PBEsol predicts that iridium(IV) oxide [P42/mnm] has a density of states within about 0.2 eV of the Fermi level of 0.474 states/eV per atom, a Drude plasma energy (mean over directions) of 3.927 eV, a Drude plasma energy (in the basal plane) of 4.224 eV, a Drude plasma energy (along c) of 3.251 eV, a resistivity times mean free path, ρλ (mean over directions) of 11.97 10⁻¹⁶ Ω m² and a resistivity times mean free path, ρλ (in the basal plane) of 10.77 10⁻¹⁶ Ω m².
r2SCAN gives SiSn [Pmna] a density of states within about 0.2 eV of the Fermi level of 0.077 states/eV per atom.
vdW-DF-cx predicts that LaYRu4 [F-43m] has a density of states within about 0.2 eV of the Fermi level of 1.283 states/eV per atom.
PBEsol gives Pd5SiAs [P4/mmm] a density of states within about 0.2 eV of the Fermi level of 0.443 states/eV per atom, a shear modulus (Hill average) of 52.18 GPa, a Young's modulus (Hill average) of 143.2 GPa, an elastic constant C11 of 234.6 GPa, an elastic constant C12 of 170.6 GPa and an elastic constant C13 of 158.7 GPa.